Computed values

TASK gives interstitial H near the interface of amorphous HfO2 on amorphous Al2O3 (0.8 Å into the amorphous Al2O3 from interface 2, bonded to 1 O at charge +1, bonded to 2 Hf at charge -1) (remark: one site in one model; shallow levels aren't counted; its depth differs with its charge) a stable charge with the Fermi level at the VBM of amorphous HfO2 of 1 e and a stable charge with the Fermi level at the CBM of amorphous HfO2 of -1 e.